Computed values

1. α-quartz SiO2 [P3221], Hf on Si's site next to a vacancy of O, charge -1, spin 1/2, about C1 symmetry, nucleus: O with 1 Si at 1.58 Å and 1 Hf at 1.97 Å, 1.97 Å from the atom with the most spin: DD-PBE0 on HSE06 geometries (remark: a lower, rearranged state exists) Fermi contact hyperfine coupling a<sub>iso</sub> of ¹⁷O -1.08 MHz, ¹⁷O axial hyperfine parameter b with A∥ = a + 2b -4.27 MHz, ¹⁷O nuclear quadrupole coupling e²Qq/h -2.54 MHz, net spin within the atom's Voronoi cell 0.047 electrons
2. In-Ga-Zn oxide (amorphous, 2:2:1 metal atomic ratio), O atom (neighbours Ga at 1.86 Å (which has 4 O), Ga at 1.90 Å (5 O), In at 2.14 Å (6 O)), quenched structure 6, no defects: LAK ΔSCF on r2SCAN geometries (remark: not checked against measurements; a learned potential made the glass) ΔBE(O 1s) relative to the O mean in the defect-free film 0.16 eV
3. CH<sub>3</sub>/Si(111) at 1 ML coverage (one CH<sub>3</sub> atop each surface Si), band of the umbrella of CH3 bonded to Si (9 modes per cell), 1.2 nm² per periodic cell: rev-vdW-DF2 intensity-weighted ⟨ν̃_harm⟩ 1236 cm^-1
4. aqueous [MoO(O2)2(OH)]⁻, roughly pentagonal pyramidal, singlet, ligand bound by 4 O; ligand, in any protonation state: peroxide: B3LYP-D4/C-PCM with no outer waters highest ν<sub>harm</sub> 3770 cm^-1
5. acid hydrolysis of the Si–N bond in the SiCN cluster model Si(NH<sub>2</sub>)<sub>3</sub>-NHSi(CH<sub>3</sub>)<sub>3</sub> by aqueous H<sub>3</sub>O⁺, 3 added explicit waters, c(etchant) = 1 mol/L, along the associative path: ωB97M-V/C-PCM//B3LYP-D4 (remark: this method missed its lab check) complexation free energy at 25 °C (reactant complex minus separated reactants) -33.5 kJ mol⁻¹, first transition-state free energy referenced to the reactants at infinite separation (silicon–oxygen bond formation, 25 °C) -16.8 kJ mol⁻¹, G<sub>rel</sub> of the 1st intermediate (adduct, T = 25 °C, referenced to separated reactants) -18.0 kJ mol⁻¹, G<sub>rel</sub> of the 2nd TS (H transfer, 25 °C, reference: reactants at infinite separation) -0.5 kJ mol⁻¹, ΔG(separated reactants → adduct Int2) at 25 °C -5.1 kJ mol⁻¹, Gibbs free energy of TS3 (2 H transfers) relative to the separated reactants at 25 °C -5.8 kJ mol⁻¹
6. missing zinc atom with 2 added H near the interface of amorphous HfO<sub>2</sub> on amorphous InGaZn<sub>4</sub>O<sub>7</sub>, 2.2 angstroms inside the InGaZn<sub>4</sub>O<sub>7</sub> (amorphous) from interface 1: r²SCAN (remark: one site in one model; the glass itself may hold the carrier; the passivant doesn't stay bonded at the defect; the defect moves or rebonds away from this site; includes a wider rearrangement of the stack; the same calculation in HSE06 missed its lab check) E(+3/0) − E<sub>V</sub>, with E<sub>V</sub> of amorphous InGaZn<sub>4</sub>O<sub>7</sub> 0.49 eV
7. ZnInGaO<sub>4</sub> [No. 160], iron on the zinc site (Fe<sub>Zn</sub>), ordered host, defect charge +2, spin moment 4 μ<sub>B</sub> per defect, carrier scattering of phonons omitted, defect density 1E20/cm³, direction-averaged: HSE06 (partly with r2SCAN force constants) + T-matrix and Boltzmann transport (remark: the same calculation in r2SCAN missed its lab check on dopants that give free carriers; the defect's scattering is probably a little low; leaves out scattering by the defect's spin or reorientation; the real, disordered material conducts heat much less well) 200 K lattice thermal conductivity 33.2 W/m·K, 400 K lattice thermal conductivity 15.2 W/m·K, 600 K lattice thermal conductivity 9.97 W/m·K
8. amorphous Al<sub>2</sub>O<sub>3</sub> with 7.2 OH/nm², reaction O-H* + AlMe3 → O-AlMe2* + CH4 (AlMe3 = trimethylaluminium), in-plane cell area 1.11 nm²: r2SCAN+rVV10 (remark: this method missed its lab check on barriers; a lower path may exist; includes a surface proton's move; one patch of a glass that a learned potential made; the slab has a lower form) energy barrier with respect to the adsorbed state 0.37 eV
9. Al3Sc [Pm-3m], In on Sc's site, rich limits set by the pure elements or spontaneous vacancies, ignoring other compounds: PBEsol on r2SCAN geometries (remark: not checked against measurements) dissolution energy of In from bulk In (Al-rich) 1.57 eV, dissolution energy of In from bulk In (Sc-rich) 3.46 eV
10. clean Ni(111) surface after uptake of 6.4 Cl atoms/nm², removal of one surface atom as NiCl2(g), 0.62 nm² slab cell: r2SCAN+rVV10 (remark: not checked against measurements; an upper bound) energy cost of removal at the easiest site found, with any ligands abstracted from the surface 5.50 eV
11. m-HfO<sub>2</sub>, chromium on the hafnium site (Cr<sub>Hf</sub>), charge +1, spin 1/2, about C1 symmetry, nucleus: O with 1 Cr at 2.08 Å and 3 Hf at 2.17 to 2.44 Å, 2.08 Å from the atom with the most spin: PBEsol on HSE06 geometries Fermi contact hyperfine coupling a<sub>iso</sub> of ¹⁷O 1.80 MHz, ¹⁷O axial hyperfine parameter b with A∥ = a + 2b 3.85 MHz, ¹⁷O nuclear quadrupole coupling e²Qq/h -3.07 MHz, net spin within the atom's Voronoi cell 0.005 electrons
12. In-Ga-Zn oxide (amorphous, 1:3:2 metal atomic ratio), O atom (bonded to 2 Ga; to 2 Ga and 1 Zn without the defect; 1.47 Å from the defect) at interstitial H (charge -1; as a hydroxyl; nearest metals Zn at 2.2 Å, Ga at 2.5 Å, Ga at 2.7 Å, In at 2.8 Å and Ga at 3.0 Å): r²SCAN (remark: such values missed their lab check; a learned potential made the glass; it may ionize in a larger cell; metals trap two of the electrons, and in HSE06 such forms are almost never as stable as charge +1; includes a lasting rearrangement of the glass; the sign means little, as η is near 1) C_Q(¹⁷O) -4.77 MHz, η<sub>Q</sub> 0.97
13. SiCl(CH3)2 adsorbed on Ir(111): r2SCAN+rVV10//rev-vdW-DF2 (remark: the same calculation in rev-vdW-DF2 missed its lab check) ΔE<sub>form</sub> (ref. CH<sub>4</sub>(g), SiH<sub>4</sub>(g), HCl(g), H<sub>2</sub>(g)) -2.57 eV
14. surface-bound AlF on aluminum-terminated Al<sub>3</sub>Ti(110): RPBE//rev-vdW-DF2 (remark: the same calculation in rev-vdW-DF2 missed its lab check on binding energies) harmonic free energy of adsorption at 10 Pa and 200 °C -0.52 eV, harmonic free energy of adsorption at 10 Pa and 300 °C -0.29 eV, harmonic free energy of adsorption at 10 Pa and 400 °C -0.07 eV
15. clean Ru(0001), reaction Hf(NMe2)4 → Hf(NMe2)3* + NMe2* (Hf(NMe2)4 = tetrakis(dimethylamido)hafnium) at a full inhibitor layer of acetic acid (bound by AcOH → C2H3O2* + ½ H2; 7.6 per nm²), less one molecule per cell,, in-plane cell area 1.57 nm²: optB88-vdW//r2SCAN+rVV10 (remark: not checked against measurements; a surface atom is drawn up, over an unknown barrier; from a constrained structure, not a true saddle) transition-state level, with the zero of energy at the separated reactants 4.22 eV, energy barrier with respect to the adsorbed state 5.01 eV, increase in TS energy caused by the inhibitor, relative to the uninhibited surface, each at its best site 6.78 eV
16. amorphous Hf2Si2O5N2, reaction Hf-O + H2O → Hf-OH + H-O of one molecule with one Hf-O bond, at one 1.89 Å bond picked as typical, with the attacked Hf bonded to 3 O and 2 N, and the leaving O to 1 Si and 1 Hf at an angle of 157° to the bond: r2SCAN+rVV10 (remark: a learned potential made the glass; the attacked bond doesn't fully break) ΔZPE‡ relative to the separated gas molecule and glass host 0.08 eV, zero-point contribution to the energy of reaction (referenced to the isolated molecule and pristine glass) 0.09 eV
17. gas-phase reaction Ir(thd)(chd) → Ir(thd) + chd, chd: 1,3-cyclohexadiene, thd: 2,2,6,6-tetramethyl-3,5-heptanedionato: PBE0-D3(BJ) shortest Ir-C bond length to the leaving ligand in the reactant 2.069 Å, longest iridium-carbon distance to the departing ligand in the reactant 2.103 Å, total Wiberg-Mayer bond index to the leaving ligand 2.20, sum of Bader atomic charges over the leaving ligand in the reactant -0.15 e, electronic dissociation energy to unrelaxed fragments 640 kJ mol⁻¹
18. the gas-phase ion-pair formation e⁻ + Mo(SiH3)F5 → Mo(SiH3)F4⁺ (rearranged) + F⁻ + e⁻: ωB97M-V//ωB97X-D3(BJ) (remark: not checked against measurements) thermochemical threshold E<sub>th</sub>(0 K) 7.50 eV
19. zinc-blende SiGe [F-43m], Ta on Si's site, an ordered alloy, net spin 0 μB at charge +1 and 1 μB at charge 0, in a metastable form at charge +1: HISS (remark: such values missed their lab check) luminescence band width at 0 K for capture of an electron by the defect with charge +1 0.07 eV, photoluminescence linewidth at 0 K for recombination of a valence-band hole with the defect in charge state 0 0.07 eV
20. reaction of HfF<sub>4</sub> with HCOOH to form Hf(HCOO)F<sub>3</sub> and HF in the gas phase: PBE0-D3(BJ)//ωB97X-D3(BJ) (remark: the same calculation in ωB97M-V missed its lab check on transition metals' reaction enthalpies) enthalpy of reaction at 298 K 12.8 kJ mol⁻¹
21. association complex formed by In(CH<sub>3</sub>)<sub>3</sub> and AlH(CH<sub>3</sub>)<sub>2</sub> in the gas phase before they exchange ligands to yield InH(CH<sub>3</sub>)<sub>2</sub> and Al(CH<sub>3</sub>)<sub>3</sub>, in the singlet electronic state: PBE0-D3(BJ)//ωB97X-D3(BJ) (remark: not checked against measurements) ΔH_298 with respect to the isolated reactants -64.7 kJ mol⁻¹
22. an isolated pair of neutral K and Mo atoms, lowest electronic state found, spin-unrestricted: scalar-relativistic Hartree-Fock (remark: unlike r2SCAN's) excess of α over β electrons at an interatomic distance of 1.4 Å 5, excess of α over β electrons at an interatomic distance of 1.5 Å 5, excess of α over β electrons at an interatomic distance of 1.6 Å 5
23. restructured bare (010)-oriented beta-Ga<sub>2</sub>O<sub>3</sub> surface after exchanging 0.7 × 10¹⁴ O atoms/cm² for 2 Cl apiece, 1.37 nm² slab cell: RPBE//r2SCAN+rVV10 (remark: a rebuilt layer, which a real surface needn't reach) ΔE<sub>vac</sub> vs. the unmodified surface (referenced to the potential deep in the slab) -0.71 eV
24. In-Ga-Zn oxide (amorphous, 2:1:2 metal atomic ratio), O atom (of a hydroxyl; neighbours Ga at 2.04 Å (which has 5 O), Ga at 2.07 Å (5 O), Zn at 2.13 Å (5 O); H at 0.974 Å; 0.97 Å from the defect) at interstitial H (charge +1; as a hydroxyl; nearest metals Ga at 2.3 Å, Zn at 2.4 Å, Ga at 2.5 Å, Ga at 2.9 Å and In at 3.3 Å): r2SCAN with half a core hole (remark: such values missed their lab check; a learned potential made the glass; includes a lasting rearrangement of the glass) O K-edge NEXAFS onset shift referenced to the same atom without the defect 2.30 eV, O K-edge XAS spectral centroid relative to that of the same atom in the absence of the defect 1.57 eV